First-principles data

When LiScS2 (lithium scandium sulfide) (space group P3m1) is calculated with HSE, the calculated energy band gap is 2.44 eV.
When intermetallic Zn3Ir3Co2 (space group Pmmn) (2 + 2 superlattice) is calculated with HSE (remark: doubtful: the cell isn't fully relaxed), the calculated energy band gap is 0.00 eV.
We ran HSE on CsRhS2 (cesium rhodium sulfide) (space group R-3m) and found that its calculated energy band gap is 2.13 eV.
We ran mBEEF on CoSiGe (space group P4/nbm) (2 + 2 superlattice) and found that its calculated energy band gap is 0.00 eV.